DFT results

| formula | symmetry | system | method | remark | workfunction [eV] |
|---|---|---|---|---|---|
| PtAg₃Zn₄ | - | slab cut parallel to the (110) plane, thickness ≈ 8 Å | HSE | doubtful | 4.42 |
| Zr3Al2 | P42/mnm | (100) surface, 11.4 Å film | LDA | - | 3.86 |
| Pd₃Te₂ | #155 | (0001) face, 10.6 Å thick | GGA-PBEsol | - | 4.98 |
| NiAu₅Cu₆ | #65 | (010) face, 17.5 Å thick | HSE | - | 4.73 |
| MgTi2C | R-3m | (11-20) surface, 9.2 Å film | GGA-PBEsol | - | 3.34 |
| CaMg4Ag2 | P42/mnm | (001) surface, 11.3 Å film | r²SCAN | - | 3.72 |
| TiMoSi | Pnma | (001) surface, 8.0 Å film | HSE | - | 4.52 |
| HfMoSn₃Se₁₀ | #8 | atomically thin sheet, 1-layer | vdW-DF-cx | doubtful | 5.55 |
| Sc₂AlN₃ | - | slab cut parallel to the (100) plane, ~11 Å slab cut parallel to the {211} planes of the cubic parent structure | r²SCAN | - | 3.56 |
| Sc4Ru2PdGa | R-3m | (11-20) surface, 9.1 Å film | GGA-PBEsol | - | 3.80 |
| Ti₈Si | #139 | (100) face, 17.2 Å thick | N12 | - | 3.28 |
| TaMoN₂ | #164 | (112̄0) face, 7.2 Å thick | r²SCAN | - | 3.79 |
| PtTe | - | slab cut parallel to the (101) plane, thickness ≈ 14 Å, Se substituted for the outermost Te | LDA | - | 5.43 |
| Ta3Ag2 | I4/mmm | (110) surface, 4.7 Å film | HISS | - | 4.36 |
| IrPt4Ni5 | P4/mmm | (101) surface, 10.6 Å film | r²SCAN | - | 4.67 |
| FeCo4Pt5 | Pmmm | (110) surface, 6.5 Å film | GGA-PBEsol | - | 5.30 |
| TaMoS₂Te₂ | - | Sc-on-Ta substitution in a sheet, site fraction 1/6 | r²SCAN | doubtful | 4.89 |
| Mg₃Rh₂Cu | #123 | (101) face, 11.9 Å thick | optB88-vdW | - | 3.35 |
| Mg₄Pt₂Ag | #166 | (0001) face, 14.2 Å thick | r2SCAN+SOC | - | 3.20 |
| NiAsO₄ | #109 | (100) face, 9.3 Å thick | GGA-PBEsol | - | 7.06 |
| Y₂Rh₃Si | #194 | (101̄0) face, 9.5 Å thick | GGA-PBEsol | - | 3.30 |
| PdAgS₄ | #13 | (010) face, 11.6 Å thick | vdW-DF-cx | - | 5.18 |
| HfTaC₂ | #129 | (100) face, 8.0 Å thick | r²SCAN | - | 3.65 |
| ScRh₂Si₂ | #139 | (100) face, 7.9 Å thick | HSE03 | - | 4.42 |
| WAu | #221 | (110) face, 18.1 Å thick | r²SCAN | - | 5.05 |
| ordered NbAs₀.₅P₀.₅ | #44 | (010) face, 15.3 Å thick | r²SCAN | - | 4.69 |
| LaCrAs₂ | - | slab cut parallel to the (112̄0) plane, ~8 Å thick, indexed on the ordered crystal's axes | mBEEF | - | 3.75 |
| Ta₄C₂N | #166 | (112̄0) face, 7.8 Å thick | r²SCAN | - | 3.62 |
| Y₃AuZn₂ | #123 | (110) face, 7.5 Å thick | r²SCAN | - | 3.57 |
| SnTe₃ | #129 | (110) face, 9.3 Å thick | MS-PBEl | doubtful | 4.19 |
| TiAu4 | I4/m | (101) surface, 13.5 Å film | SOGGA | - | 5.06 |
| ordered SnS₁.₅Te₀.₅ | - | Nb-on-Sn substitution (next to 4 S and 2 Te) in a sheet, site fraction 1/12 | N12 | - | 5.16 |